We ran HSE06 on MnAu₅Al [P4/mmm, no. 123] and found that its E_form is -0.27 eV per atom.
We ran r2SCAN on MgCdZn₂O₄ [I4̄2m, no. 121] and found that its V/N is 12.8 Å^3/atom.
We ran PBEsol on PtS [P42/m] (+2.25% shear strain between [100] and [001]) (remark: doubtful: the gap is so narrow that the bands may be inverted) and found that its m_e* is 0.79 m_e.
When HfMnRhFe [F4̄3m, no. 216] is calculated with PET-OMat-S (machine-learned potential), the E_form is -0.30 eV per atom.